Simulation summary

With DFT (r2SCAN), we obtain for ScTe [P63/mmc] a bare conduction-electron plasma energy E<sub>p</sub> of 2.31 eV, an unscreened plasma energy (minimum over polarisation directions) of 1.72 eV, an energy of the lowest-lying plasmon of 2.06 eV, a transparency window width above the plasmon energy of 0.00 eV, a plasmonic quality factor −ε<sub>1</sub>/ε<sub>2</sub> at 633 nm of 0.57 and a solar absorptance at zero transmittance of 50 %.

Calculations on Hf<sub>3</sub>NiRhPdAl<sub>3</sub> [P-6] with DFT (r2SCAN) yield a bare conduction-electron plasma energy E<sub>p</sub> of 3.21 eV, an unscreened plasma energy (minimum over polarisation directions) of 1.24 eV, an energy of the lowest-lying plasmon of 16.97 eV, a solar absorptance at zero transmittance of 43 %, a light transmittance τ<sub>v</sub> of a 10 nm layer of 18 % and an energy width ΔE of the hyperbolic window of 0.49 eV.

With DFT (r2SCAN), we obtain for BaSi2 [P6/mmm] a bare conduction-electron plasma energy E<sub>p</sub> of 5.27 eV, an unscreened plasma energy (minimum over polarisation directions) of 2.93 eV, an energy of the lowest-lying plasmon of 2.32 eV, a transparency window width above the plasmon energy of 0.00 eV, a plasmonic quality factor −ε<sub>1</sub>/ε<sub>2</sub> at 633 nm of 0.83 and a solar absorptance at zero transmittance of 43 %.

With DFT (r2SCAN), we obtain for La<sub>2</sub>YCu<sub>6</sub> [P6/mmm] a bare conduction-electron plasma energy E<sub>p</sub> of 4.88 eV, an unscreened plasma energy (minimum over polarisation directions) of 4.30 eV, an energy of the lowest-lying plasmon of 11.94 eV, a plasmonic quality factor −ε<sub>1</sub>/ε<sub>2</sub> at 633 nm of 1.8, a solar absorptance at zero transmittance of 31 % and a light transmittance τ<sub>v</sub> of a 10 nm layer of 51 %.